Q³ α-cristobalite SiO₂(101) surface (4.9 SiOH nm⁻²), band of the bend of CH bonded to two C and Hf (mixed with the C-C stretch of CH bonded to two C and Hf; the highest in wavenumber of 6 such; 4 modes per cell) at the reacting site after the step O-H* + HfCp2Cl2 → O-Hf(C5H5)2Cl* + HCl, 1.6 nm² cell
functional: rev-vdW-DF2
remark: such values missed their lab check in r2SCAN+rVV10; the product may have lower forms
harmonic band position averaged over modes with intensities as weights: 1430 cm^-1